Calculated properties

Task: estimate the DFT-PBEsol result for Sr-site Lu in AsCuSr [No. 109] (1 out of 10).
Answer: substitution energy 0.26 eV

Q: What does DFT-PBEsol give for Al₂Ru₃Ti [No. 123]?
A: The energy of formation is -0.70 eV/atom.

Q: What does DFT-PBEsol give for neutral Al on the Ag site (site 1 of 3) in Ag₄AlBa₂Ga₃ [No. 21] (30 atoms per supercell, pure elements as reference)?
A: The defect formation energy is -0.44 eV.

Q: What does r²SCAN+rVV10 give for GeIn₄SnTe₈ [No. 12]?
A: The energy of formation is -0.31 eV/atom.

Q: What does TM give for pyrochlore Ca₂O₇Ru₂?
A: The density of states within about 0.4 eV of the Fermi level is 0.674 states/eV per atom.

Task: estimate the hybrid DFT (HSE06) result for a neutral C-site vacancy in C₂N₂PbS₂ [No. 15] (calculated in a cell of 28 atoms).
Answer: mean outward shift of the defect site's first shell of neighbours -0.015 Å and largest shift of a host atom 1.242 Å

Q: What does HSE03 give for the (110) surface of Co2PtNi2 [I4/mmm] (3.6 Å film) (remark: doubtful: the cells may be in different spin or electronic states, so their differences needn't come from the stated change)?
A: The net moment is 1.29 μB/atom.

Q: What does hybrid DFT (HSE06) give for a CuF₃Tl(100) slab [No. 140] (thickness t = 5.9 Å) (remark: doubtful: it includes the strain energy of another functional's geometry)?
A: The surface energy is 0.17 J/m2.